Crystal; Space group; Case; Functional; Remark; Result
bare Ru(0001) surface; -; "B atom (in B2H5; bonded to 3 H and B, and to 2 Ru of the surface) of reacted B2H6 (split into B2H5 (on Ru) and H (on Ru)), surface concentration Γ = 0.99 nm⁻²"; PBEsol ΔSCF on r2SCAN+rVV10 geometries; "not checked against measurements; other products may be lower"; core-level B 1s binding-energy shift (relative to B bonded to 4 H and B in gaseous B2H6, after adding the adsorbate-free surface's work function) -2.62 eV
bare monoclinic HfO2(-111); -; "B atom (in B2H6; bonded to 3 H, and to O of the surface) of reacted B2H6 (rearranged), coverage 0.76 per nm²"; r2SCAN ΔSCF on r2SCAN+rVV10 geometries; "not checked against measurements; other products may be lower"; "core-level B 1s binding-energy shift (relative to B bonded to 4 H and B in gaseous B2H6) -1.09 eV; initial-state part of the B 1s shift (relative to B bonded to 4 H and B in gaseous B2H6) 0.69 eV; final-state (screening) part of the B 1s shift (relative to B bonded to 4 H and B in gaseous B2H6) -1.78 eV"
Si(111) with a full monolayer of CH3 in on-top sites; -; "B atom (in BF2; bonded to 2 F, and to C of the surface) of reacted BF3 (split into CH3BF2 (with CH3 from the slab, with no bond to the surface) and F (on Si)), surface concentration Γ = 0.87 nm⁻²"; HSE06 ΔSCF on r2SCAN+rVV10 geometries; "not checked against measurements; other products may be lower; less sure, as electrons probably drifted into a level that the hole pulls down"; core-level B 1s binding-energy shift (relative to B bonded to 3 F in gaseous BF3) -4.71 eV
h-BN; P63/mmc; O on N's site next to a vacancy of B, at the measured lattice, charge -2, atom: B with 1 O at 1.37 Å and 2 N at 1.45 Å, 1.4 Å from the defect; r2SCAN ΔSCF; such values missed their lab check, which had only other elements; "core-level B 1s binding-energy shift (relative to the perfect crystal) -0.58 eV; initial-state part of the B 1s shift (relative to the perfect crystal) -0.76 eV; final-state (screening) part of the B 1s shift (relative to the perfect crystal) 0.18 eV"